r2SCAN+rVV10 gives VN(100) from a bare start, with 3.0 N per nm² substituted, each by 3 Cl (0.67 nm² cell) (remark: a rebuilt layer, which a real surface needn't reach; from a provisional projection; its electronic state is in doubt) an ICOHP(Cl-V), mean for added Cl bonded to 2 V of -2.68 eV and a mean chlorine–vanadium bond order (ICOBI) for added chlorine bound to 2 V of 0.45.